First-principles data

Pd4AgBi (space group C2/m) / r²SCAN / ρλ figure of merit along the worst transport axis 17.1 ×10⁻¹⁶ Ω m²
In3ZnY2 (space group Pmm2, #25) / r²SCAN / elastic constant C11 87.1 GPa / elastic constant C12 45.8 GPa / elastic constant C13 43.1 GPa / elastic constant C22 136 GPa / elastic constant C23 45.3 GPa / elastic constant C33 138 GPa
AuPdRhY (space group Pmmm, #47) / r²SCAN / average Bader volume of Y 13.0 Å^3 / average Bader volume of Rh 18.5 Å^3 / average Bader volume of Pd 17.9 Å^3 / average Bader volume of Au 20.3 Å^3
Ti2MnS6 (space group P-3m1, #164) / r2SCAN+rVV10 shifted to the HSE06 gap / refractive index in the long-wavelength limit 3.79 / optical dielectric constant 14.3 / refractive index at a wavelength of 589 nm 4.67 / double refraction at long wavelengths 0.855 / birefringence at 589 nm 1.406 / threshold energy for direct absorption of 1 per micrometer 1.10 eV